Calculated properties

| Crystal | System | Functional | Remark | Result |
|---|---|---|---|---|
| CH$_2$CHCH$_2$ adsorbate on RhSi(011) in the MnP structure type (axis setting b < a < c), Si-terminated and precovered with 15.2 Si atoms per nm² | A = 1.58 nm² | RPBE//rev-vdW-DF2 | the same calculation in rev-vdW-DF2 missed its lab check on clean surfaces | formation energy with CH$_4$(g) and H$_2$(g) as reference states 2.98 eV; change in adsorption energy relative to the clean surface (positive = weaker binding) -0.08 eV |
| SiH$_3$SiH$_2$/Si-terminated NbSi$_2$(10$\bar{1}$2) with an I precoverage of 5.2 nm⁻² | A = 1.53 nm² | rev-vdW-DF2 | this method missed its lab check on clean surfaces; the layer rearranges into a higher form than its reference, and a lower one may exist | formation energy with SiH$_4$(g) and H$_2$(g) as reference states -0.74 eV |